DFT results

| crystal | space group | case | theory | remark | result |
|---|---|---|---|---|---|
| La2Y2O | P4/mmm | neutral O vacancy, 30-atom cell | GGA-PBEsol | - | density of electronic states g(E) within roughly 0.4 eV on either side of the Fermi level 1.063 states/eV per atom |
| triclinic ScAgH₄Cr₂O₁₀ | P-1, no. 2 | Nb_Cr, 1 out of 6 | DSH | - | computed HOMO-LUMO gap 2.951 eV; total spin magnetic moment of the cell 1 Bohr magnetons; max. atomic spin moment ms 0.608 Bohr magnetons |
| triclinic Y₆NiI₁₀ | P-1, no. 2 | Hf_Y (site 1 of 3), 1 out of 12 | HSE | - | computed maximum gap around the Fermi energy 0.830 eV; computed HOMO-LUMO gap 0.000 eV |
| monoclinic arsenic(III) selenide | - | Co_As (site 1 of 2), 1 out of 16 | DFT-LDA | doubtful: it includes the strain energy of another functional's geometry | energy of substitution 1.07 eV |